Within r2SCAN+rVV10//rev-vdW-DF2, the elementary step CH2C(O)CHCHCHC* + O* → CH2C(O)CCHCHC* + OH* on Rh(211) (remark: the same calculation in rev-vdW-DF2 missed its lab check; the slab's lower magnetic state isn't used) is found to have an E_act vs. separately adsorbed reactants of 1.14 eV.

the reaction 3 Mo(PF3)6(g) + SiH3N(CH3)2(g) → Mo3Si(s) + 18 PF3(g) + CH3NCH2(g) + 2 H2(g) was studied in RPBE//rev-vdW-DF2 (remark: this method missed its lab check, putting depositions too far uphill), where its reaction energy (electronic) equals 5.48 eV, its thermodynamic driving force as ΔG of reaction at 200 °C, each gas at 1 bar equals -9.06 eV, its thermodynamic driving force as ΔG of reaction at 300 °C, each gas at 1 bar equals -11.77 eV and its thermodynamic driving force as ΔG of reaction at 400 °C, each gas at 1 bar equals -14.43 eV.